Compound & System & Method & Remark & Result \\
\hline
a Ga vacancy near the interface of Si3N4 on the polar faces of Al0.25Ga0.75N & 3.2 Å into the Al0.25Ga0.75N from interface 1, the metal face, (0001), of Al0.25Ga0.75N against Si3N4 & HISS & one site in one model; the defect moves or rebonds away from this site; the same calculation in HSE06 missed its lab check & E(+4/+3) − E_V, with E_V of Al0.25Ga0.75N 0.61 eV; E(+3/0) − E_V, with E_V of Al0.25Ga0.75N 1.21 eV \\
O vacancy near the SiO2/Al0.25Ga0.75N interface, polar faces of Al0.25Ga0.75N & Al0.25Ga0.75N(0001) metal face/a-SiO2 interface 1, 2.6 Å into the SiO2, at a site bonded to 2 Si & HISS & one site in one model; the same calculation in HSE06 missed its lab check & E(+2/0) − E_V, with E_V of Al0.25Ga0.75N 1.76 eV \\